| Crystal | Space group | Case | Theory | Result |
|---|---|---|---|---|
| Ba16CuZn3Ga4N16 | P-1 | - | optB86b-vdW | volume per atom 22.1 A^3/atom |
| TeSe2 | P-3 | - | r²SCAN+rVV10 | mass per unit volume 5.70 g/cc; energy above the convex hull of competing phases 10 meV per atom; cohesive energy Ec 2.64 eV atom⁻¹ |
| barium chromium osmium oxide Ba2CrOsO6 | Fm-3m | (110) face | DFT-r2SCAN | specific surface energy 1.41 J m-2 |
| calcium manganese oxide CaMn2O3 | P-3m1 | - | r²SCAN+U | volume per atom 11.8 A^3/atom |
| molybdenum trioxide | P63/m | - | r²SCAN+U | compression modulus 42 GPa |
| Sn4Si2Se3S5 | P1 | - | r²SCAN+rVV10 | computed bandgap 1.81 eV |
| potassium scandium gallium oxide KSc2GaO5 | P63/mmc | - | DFT-HSE06 | computed minimum vertical gap between the valence and conduction bands 5.13 eV |
| Al3Ti4Ta2NbO20 | C2/m | - | DFT-r2SCAN | volume per atom 11.8 A^3/atom |
| Ge2SeS | Pmc21 | temperature: 600, bands: hse06, carriers: holes, doping: 19 | r²SCAN's bands fitted to HSE06's (with spin-orbit coupling) | HSE06 band gap of the underlying bands, including spin–orbit coupling 1.51 eV |
| Cs6Cu2Si2Te7Se | Pm | - | DFT-r2SCAN | compression modulus 12 GPa |
| ZrNiAl2 intermetallic | Cmcm | - | r²SCAN+rVV10 | mass per unit volume 5.45 g/cc; energy above the convex hull of competing phases 7 meV per atom; cohesive energy Ec 5.26 eV atom⁻¹; electronic density of states at the Fermi level N(EF) 0.36 per eV per atom |
| titanium tantalum carbide Ti7Ta3C8 | Pm | - | DFT-PBEsol | net magnetization 0.00 μ_B/atom |
| lanthanum copper oxide LaCuO3 | R-3c | - | r²SCAN+U | mass per unit volume 7.21 g/cc; energy above the convex hull of competing phases 14 meV per atom |
| zinc molybdenum nitride ZnMoN2 | P63/mmc | - | r²SCANh | computed bandgap 1.29 eV |
| strontium cadmium oxide SrCdO2 | Fd-3m | - | DFT-r2SCAN | computed bandgap 2.28 eV |
| lead magnesium selenide Pb4MgSe5 | C2/m | temperature: 600, bands: hse06, carriers: holes, doping: 19 | perturbation theory (r²SCAN) | ε_inf specified in the AMSET settings 13.5 |